Calculated properties

We ran hybrid DFT (HSE06) on the point defect Se_O in zincite (ZnO) (charge +1, spin 1/2, about C1 symmetry, nucleus: Zn with 3 O at 1.93 to 1.95 Å and 1 Se at 2.39 Å, 2.39 Å from the atom with the most spin) (remark: the isotropic part lacks core polarization) and found that its isotropic hyperfine coupling constant of ⁶⁷Zn is -15.2 MHz and its ⁶⁷Zn dipolar hyperfine coupling T (A∥ = a_iso + 2T) is 2.69 MHz.